Relaxed structures from a DFT study of Fe on B's site at the As core of the 30° Shockley partial in BAs (F-43m)

They can include metastable forms and reference structures, such as a clean host or a free molecule. Learned potentials proposed many of the starting structures, and made any amorphous part.

The defect in the dipole's cell (As288B287Fe, net moment 3 μB), relaxed in r2SCAN:
576
Lattice="18.0959 -16.6167 0.8433 17.1672 16.6167 -0.6945 0 0 13.5337" pbc="T T T"
As 10.553 7.955 -0.266
B 12.53 8.638 -0.167
B 24.258 8.636 -0.211
As 14.531 5.179 -0.108
As 20.4 5.178 -0.09
B 16.486 5.866 -0.088
B 22.338 5.875 -0.136
As 16.465 7.937 -0.103
As 22.318 7.936 -0.147
B 18.42 8.622 -0.1
As 12.546 10.722 -0.148
As 18.422 10.692 -0.078
B 14.523 11.399 -0.086
B 20.373 11.375 -0.098
As 18.514 2.413 -0.014
B 14.588 3.107 -0.045
B 20.447 3.11 -0.043
As 20.392 13.442 -0.047
As 14.57 13.474 -0.019
B 16.545 14.167 0.004
As 16.668 -0.353 0.096
B 12.799 0.333 0.096
B 18.596 0.342 0.072
B 22.655 -2.404 0.223
As 10.905 -0.393 0.168
B 10.941 -2.48 0.267
B 9.051 -5.304 0.405
As 9.051 -3.283 0.403
As 26.687 -3.012 0.419
As 7.089 -5.939 0.498
B 26.681 -5.123 0.467
B 5.162 -2.495 0.595
As 5.193 -0.406 0.712
B 28.708 -2.371 0.772
B 3.321 0.346 0.806
As 34.769 -0.356 0.965
B 32.854 0.353 1.014
As 3.484 2.436 0.958
B 5.449 3.114 1.016
As 5.582 5.198 1.14
As 28.853 -0.293 1.153
B 29.113 3.185 1.294
As 29.138 5.234 1.322
B 7.564 5.918 1.292
B 25.252 5.912 1.444
B 9.566 8.675 1.386
As 9.685 2.347 1.478
As 27.18 2.523 1.486
As 11.566 5.181 1.502
As 23.322 5.194 1.542
As 13.52 7.951 1.543
As 25.239 7.959 1.451
As 21.437 2.422 1.648
B 11.622 3.098 1.588
B 23.361 3.128 1.584
As 17.473 5.175 1.614
B 13.533 5.87 1.563
B 19.419 5.865 1.602
As 19.396 7.931 1.588
B 15.485 8.632 1.584
B 21.343 8.619 1.557
As 15.495 10.707 1.608
As 21.34 10.68 1.575
B 17.458 11.392 1.624
As 8.071 -0.557 1.747
B 21.534 0.351 1.731
As 15.585 2.412 1.671
B 17.526 3.105 1.665
As 17.497 13.466 1.685
B 19.455 14.158 1.674
As 15.786 -14.173 1.85
B 17.742 -13.473 1.835
As 13.754 -0.364 1.816
As 19.603 -0.348 1.765
As 25.398 -0.292 1.753
B 9.896 0.301 1.839
B 15.683 0.34 1.779
As 17.793 -11.402 1.9
B 19.754 -10.71 1.914
As 19.776 -8.635 1.944
B 15.865 -7.945 1.944
As 15.852 -5.878 1.936
B 17.798 -5.184 1.923
As 17.754 -3.114 1.877
B 13.842 -2.436 1.894
B 19.698 -2.419 1.872
B 13.913 -10.699 1.956
As 13.92 -8.638 1.976
B 21.74 -7.945 1.985
As 21.736 -5.867 1.971
B 11.947 -5.216 1.995
B 23.698 -5.165 2.031
As 11.917 -3.149 1.958
As 23.666 -3.087 1.965
B 25.62 -2.354 2.021
As 25.68 -8.62 2.114
B 10.023 -7.981 2.079
As 10.016 -5.933 2.088
B 8.064 -2.566 2.082
As 27.678 -5.844 2.205
B 6.117 -5.257 2.213
As 6.124 -3.206 2.247
B 27.167 0.572 2.173
B 29.666 -5.187 2.375
As 29.706 -3.108 2.448
B 6.261 0.266 2.371
B 31.71 -2.438 2.524
As 2.377 -0.363 2.493
B 0.46 0.349 2.544
As 6.353 2.311 2.643
As 31.902 -0.353 2.692
B 30.026 0.351 2.774
As 30.078 2.454 2.926
As 8.586 5.289 3.01
B 28.168 5.922 3.035
B 26.207 3.287 3.139
As 26.207 5.29 3.132
As 10.573 7.985 3.118
B 10.572 5.903 3.151
B 22.344 5.873 3.246
As 22.322 7.935 3.236
B 24.266 8.626 3.172
B 12.541 8.659 3.219
As 12.551 10.737 3.24
As 12.642 2.398 3.329
As 24.326 2.459 3.279
Fe 8.465 2.987 3.291
B 14.588 3.102 3.339
B 20.454 3.108 3.339
As 14.528 5.176 3.276
As 20.405 5.177 3.292
B 16.484 5.865 3.296
As 16.466 7.938 3.28
B 18.421 8.625 3.284
As 18.427 10.696 3.305
B 14.525 11.407 3.303
B 20.381 11.382 3.285
As 20.413 13.452 3.337
B 24.362 0.37 3.392
As 18.521 2.414 3.368
As 14.566 13.48 3.372
B 16.539 14.17 3.395
As 18.691 -14.177 3.517
B 20.664 -13.478 3.533
As 16.686 -0.352 3.475
As 22.477 -0.334 3.461
B 12.751 0.326 3.496
B 18.618 0.343 3.451
B 14.845 -13.464 3.57
As 14.878 -11.396 3.626
As 20.726 -11.403 3.606
B 16.828 -10.706 3.605
As 16.841 -8.636 3.631
B 18.795 -7.945 3.633
As 18.784 -5.874 3.624
B 14.871 -5.192 3.629
B 20.738 -5.182 3.644
As 14.831 -3.124 3.586
As 20.695 -3.111 3.59
B 16.765 -2.424 3.557
B 22.641 -2.403 3.611
As 10.822 -0.409 3.58
B 22.701 -10.717 3.664
As 11.004 -8.652 3.745
As 22.729 -8.633 3.692
B 12.945 -7.953 3.681
As 12.933 -5.893 3.674
B 10.932 -2.47 3.654
B 24.701 -7.937 3.79
As 24.709 -5.844 3.759
B 9.027 -5.239 3.793
As 9.014 -3.171 3.792
As 26.702 -3.027 3.798
As 7.089 -5.935 3.882
B 26.688 -5.131 3.85
B 5.201 -2.49 3.99
B 27.229 0.567 3.997
B 28.736 -2.388 4.135
As 5.328 -0.409 4.095
B 3.405 0.339 4.178
As 34.746 -0.354 4.376
As 28.986 -0.316 4.414
B 32.825 0.353 4.428
As 3.535 2.427 4.376
B 5.531 3.105 4.421
As 5.597 5.193 4.512
B 29.132 3.194 4.644
As 27.212 2.515 4.717
As 29.144 5.238 4.695
B 7.575 5.895 4.692
B 9.567 8.674 4.775
As 11.566 5.164 4.887
As 23.32 5.196 4.934
B 13.531 5.864 4.947
B 25.25 5.915 4.856
As 13.521 7.946 4.925
As 25.239 7.961 4.854
B 21.343 8.618 4.94
As 25.525 -0.277 5.013
As 9.809 2.247 5.041
As 21.432 2.422 5.041
B 11.687 3.075 5.019
B 17.53 3.105 5.048
B 23.355 3.13 4.975
As 17.474 5.175 4.996
B 19.42 5.865 4.983
As 19.397 7.931 4.971
B 15.486 8.629 4.968
As 15.498 10.705 4.99
As 21.339 10.679 4.96
B 17.461 11.392 5.007
B 21.514 0.351 5.14
As 15.592 2.411 5.055
As 17.502 13.465 5.065
B 19.461 14.16 5.053
As 15.78 -14.173 5.242
B 17.739 -13.472 5.229
As 13.775 -0.366 5.182
As 19.592 -0.348 5.168
B 15.696 0.339 5.15
As 17.792 -11.401 5.287
B 13.917 -10.695 5.336
B 19.755 -10.709 5.301
As 19.777 -8.634 5.329
B 15.866 -7.944 5.329
As 15.851 -5.877 5.321
B 17.797 -5.184 5.308
As 11.924 -3.154 5.338
As 17.753 -3.114 5.263
As 23.679 -3.076 5.343
B 13.847 -2.438 5.273
B 19.695 -2.42 5.259
B 9.874 0.233 5.336
As 13.921 -8.635 5.36
B 21.743 -7.943 5.37
As 21.74 -5.863 5.355
B 11.951 -5.218 5.373
B 23.705 -5.159 5.415
B 25.645 -2.341 5.385
As 25.687 -8.631 5.526
B 10.023 -7.983 5.451
As 10.018 -5.935 5.451
As 27.675 -5.843 5.595
B 6.115 -5.263 5.602
B 8.05 -2.565 5.554
As 6.12 -3.215 5.65
B 29.66 -5.181 5.766
As 29.693 -3.097 5.845
B 6.248 0.331 5.832
B 31.691 -2.431 5.916
As 8.053 -0.562 5.926
As 2.408 -0.363 5.857
B 0.492 0.35 5.911
As 31.804 -0.34 6.107
As 6.543 2.393 6.127
B 29.855 0.385 6.196
As 30.029 2.466 6.316
As 8.584 5.139 6.423
B 28.173 5.91 6.417
B 8.593 3.024 6.491
B 26.268 3.117 6.51
As 26.242 5.2 6.508
B 10.559 5.855 6.536
As 10.556 7.954 6.499
B 22.338 5.875 6.63
As 22.319 7.936 6.62
B 12.531 8.638 6.6
B 24.259 8.635 6.556
As 12.547 10.722 6.619
B 24.512 0.382 6.74
As 12.688 2.399 6.73
As 24.348 2.441 6.654
B 14.617 3.105 6.74
B 20.448 3.11 6.724
As 14.536 5.178 6.662
As 20.4 5.178 6.677
B 16.489 5.868 6.68
As 16.468 7.939 6.665
B 18.423 8.625 6.668
As 18.426 10.696 6.689
B 14.524 11.4 6.681
B 20.379 11.382 6.67
As 14.57 13.474 6.748
As 20.403 13.453 6.722
As 22.559 -0.335 6.822
B 18.597 0.342 6.84
As 18.515 2.413 6.755
B 16.545 14.167 6.771
As 18.702 -14.176 6.899
B 20.671 -13.478 6.921
B 16.76 -2.425 6.943
As 16.67 -0.354 6.864
B 12.823 0.322 6.871
B 14.821 -13.47 6.958
As 14.87 -11.399 7.011
As 20.733 -11.404 6.988
B 16.823 -10.708 6.99
B 22.713 -10.725 7.045
As 16.84 -8.637 7.015
B 18.795 -7.945 7.017
As 18.786 -5.872 7.007
B 14.866 -5.192 7.014
B 20.741 -5.18 7.027
As 14.826 -3.124 6.973
As 20.702 -3.106 6.971
B 22.655 -2.404 6.991
As 10.944 -0.436 6.971
As 10.998 -8.652 7.129
As 22.733 -8.637 7.076
B 12.942 -7.956 7.065
As 12.928 -5.895 7.06
As 24.707 -5.84 7.147
B 10.959 -2.502 7.052
B 24.701 -7.933 7.181
B 9.053 -5.307 7.172
B 26.682 -5.124 7.238
As 9.059 -3.289 7.172
As 26.687 -3.012 7.188
As 7.091 -5.94 7.266
B 5.178 -2.475 7.371
B 28.707 -2.371 7.54
As 5.231 -0.37 7.495
B 3.345 0.351 7.583
As 34.77 -0.355 7.733
B 32.854 0.353 7.782
As 3.546 2.435 7.758
B 5.558 3.112 7.822
As 28.852 -0.293 7.92
As 5.598 5.19 7.907
B 29.11 3.186 8.06
As 29.137 5.234 8.089
B 7.586 5.852 8.072
B 25.252 5.911 8.21
As 25.24 7.957 8.218
B 9.567 8.663 8.155
As 9.661 2.358 8.296
As 27.179 2.523 8.253
B 11.622 3.09 8.35
As 11.568 5.17 8.267
As 23.322 5.194 8.309
B 13.534 5.867 8.33
As 13.518 7.946 8.309
B 21.344 8.62 8.324
As 21.342 10.682 8.342
As 15.598 2.411 8.45
As 21.437 2.422 8.416
B 17.535 3.105 8.44
B 23.361 3.128 8.351
As 17.475 5.175 8.383
B 19.421 5.865 8.369
As 19.398 7.932 8.355
B 15.484 8.63 8.351
As 15.494 10.706 8.374
B 17.458 11.393 8.391
B 19.456 14.161 8.44
As 8.097 -0.57 8.516
As 19.603 -0.348 8.533
As 25.397 -0.292 8.52
B 21.534 0.352 8.498
As 17.497 13.467 8.451
As 15.786 -14.173 8.617
B 17.742 -13.473 8.606
As 17.755 -3.114 8.645
B 19.698 -2.419 8.639
As 13.766 -0.367 8.592
B 9.912 0.301 8.597
B 15.692 0.339 8.552
As 17.795 -11.401 8.668
B 13.912 -10.699 8.723
B 19.758 -10.711 8.682
As 13.919 -8.638 8.744
As 19.777 -8.636 8.711
B 15.864 -7.945 8.712
As 15.852 -5.878 8.704
As 21.737 -5.868 8.738
B 17.797 -5.184 8.69
As 11.925 -3.163 8.738
As 23.666 -3.086 8.733
B 13.846 -2.439 8.667
B 10.024 -7.983 8.847
B 21.742 -7.948 8.753
B 11.951 -5.223 8.769
B 23.697 -5.164 8.803
B 25.619 -2.354 8.788
As 25.695 -8.659 8.899
As 10.018 -5.936 8.857
B 8.071 -2.575 8.851
B 27.166 0.572 8.94
As 27.677 -5.852 8.973
B 6.119 -5.257 8.98
As 6.13 -3.204 9.015
B 29.664 -5.191 9.142
As 29.705 -3.111 9.216
B 6.345 0.315 9.167
B 31.708 -2.44 9.291
As 2.383 -0.361 9.259
B 0.463 0.349 9.309
As 31.9 -0.354 9.458
B 30.024 0.35 9.54
As 6.554 2.385 9.518
As 30.075 2.454 9.691
As 8.578 5.14 9.82
B 28.168 5.921 9.803
B 8.575 3.03 9.876
B 26.207 3.287 9.906
As 26.207 5.29 9.899
B 10.556 5.853 9.921
As 10.553 7.953 9.884
B 24.267 8.624 9.938
As 24.326 2.459 10.046
As 14.528 5.176 10.044
B 22.345 5.873 10.013
As 16.465 7.937 10.047
As 22.322 7.935 10.003
B 12.528 8.638 9.985
As 12.542 10.724 10.006
As 12.625 2.4 10.092
As 18.525 2.414 10.139
B 14.58 3.103 10.109
B 20.457 3.109 10.108
As 20.406 5.177 10.06
B 16.484 5.865 10.063
B 18.421 8.625 10.051
As 18.427 10.696 10.071
B 14.519 11.4 10.069
B 20.382 11.383 10.051
As 14.562 13.475 10.138
As 20.414 13.455 10.102
As 16.689 -0.353 10.246
As 22.477 -0.333 10.228
B 18.62 0.343 10.221
B 24.361 0.37 10.159
B 16.536 14.166 10.159
As 18.696 -14.176 10.281
B 14.84 -13.464 10.335
B 20.675 -13.477 10.3
B 16.767 -2.424 10.327
As 10.813 -0.398 10.344
B 12.745 0.33 10.264
As 14.877 -11.396 10.392
As 20.731 -11.403 10.373
B 16.826 -10.705 10.37
B 22.71 -10.723 10.432
As 16.841 -8.635 10.397
B 18.794 -7.944 10.399
As 12.935 -5.897 10.446
As 18.783 -5.873 10.39
B 14.871 -5.193 10.398
B 20.737 -5.182 10.41
As 14.833 -3.125 10.357
As 20.695 -3.11 10.356
B 10.929 -2.465 10.423
B 22.64 -2.401 10.378
As 11.005 -8.652 10.513
As 22.732 -8.638 10.459
B 12.946 -7.955 10.451
As 24.711 -5.85 10.525
B 24.706 -7.949 10.556
As 7.089 -5.937 10.649
B 9.028 -5.242 10.561
B 26.688 -5.134 10.617
As 9.015 -3.175 10.563
As 26.701 -3.029 10.564
B 5.204 -2.482 10.751
B 27.228 0.567 10.764
B 28.735 -2.39 10.901
As 5.337 -0.394 10.855
B 3.408 0.34 10.939
As 34.742 -0.356 11.138
As 3.547 2.428 11.133
As 28.985 -0.317 11.181
B 32.822 0.352 11.192
B 5.549 3.105 11.201
As 5.595 5.189 11.291
B 29.131 3.194 11.411
As 27.212 2.515 11.484
As 29.144 5.237 11.462
B 7.579 5.858 11.461
B 9.564 8.665 11.54
B 25.25 5.915 11.623
As 25.239 7.961 11.621
As 9.62 2.355 11.677
B 11.596 3.084 11.736
B 23.357 3.131 11.743
As 11.559 5.167 11.653
As 23.32 5.196 11.701
B 13.528 5.862 11.714
As 13.516 7.942 11.692
As 19.396 7.93 11.737
B 15.483 8.627 11.734
B 21.342 8.617 11.706
As 21.337 10.677 11.726
As 25.525 -0.277 11.779
As 15.585 2.412 11.819
As 21.434 2.423 11.809
B 17.528 3.105 11.815
As 17.474 5.175 11.763
B 19.42 5.864 11.75
As 15.495 10.702 11.756
B 17.458 11.389 11.773
As 17.499 13.463 11.829
B 19.457 14.156 11.816
As 13.767 -0.362 11.949
As 19.593 -0.349 11.936
B 15.692 0.341 11.918
B 21.516 0.351 11.908
As 15.774 -14.173 12.003
B 17.729 -13.472 11.985
As 17.754 -3.115 12.031
B 13.844 -2.435 12.041
B 19.696 -2.42 12.027
B 9.796 0.298 12.034
As 17.79 -11.4 12.05
B 13.916 -10.696 12.103
B 19.753 -10.706 12.064
As 13.922 -8.637 12.128
As 19.776 -8.632 12.093
B 15.866 -7.944 12.096
B 21.741 -7.942 12.134
As 15.852 -5.878 12.089
As 21.739 -5.862 12.119
B 11.949 -5.216 12.141
B 17.797 -5.185 12.075
As 11.92 -3.149 12.103
As 23.679 -3.074 12.107
B 10.024 -7.983 12.219
As 10.018 -5.935 12.22
B 23.704 -5.156 12.176
B 25.645 -2.341 12.15
As 25.692 -8.654 12.283
B 8.041 -2.566 12.319
As 27.674 -5.849 12.36
B 6.113 -5.266 12.366
As 6.113 -3.219 12.412
B 29.657 -5.185 12.532
As 29.692 -3.1 12.611
As 2.398 -0.366 12.615
B 6.221 0.326 12.609
B 31.69 -2.432 12.683
As 8.028 -0.562 12.688
B 0.485 0.349 12.67
As 31.804 -0.341 12.873
As 6.504 2.393 12.913
B 29.855 0.384 12.962
As 30.029 2.466 13.082
As 8.567 5.155 13.209
B 28.174 5.909 13.184
B 8.546 3.047 13.263
B 26.269 3.117 13.278
As 26.242 5.2 13.276
B 10.552 5.856 13.305
As 24.349 2.442 13.422
B 24.513 0.382 13.507
As 12.64 2.403 13.466
As 18.687 -14.175 13.65
As 22.56 -0.335 13.588
B 14.821 -13.471 13.724
B 20.644 -13.476 13.661
As 20.725 -11.402 13.749
As 14.825 -3.123 13.738
As 20.702 -3.106 13.737
B 16.76 -2.424 13.709
As 14.87 -11.4 13.777
B 16.823 -10.709 13.755
B 22.703 -10.719 13.813
As 16.84 -8.637 13.781
As 22.728 -8.632 13.839
B 12.942 -7.956 13.832
B 18.795 -7.945 13.783
As 12.927 -5.893 13.826
As 18.786 -5.873 13.773
B 14.866 -5.192 13.78
B 20.742 -5.18 13.793
As 10.998 -8.652 13.896
B 24.697 -7.925 13.929
As 24.705 -5.836 13.902
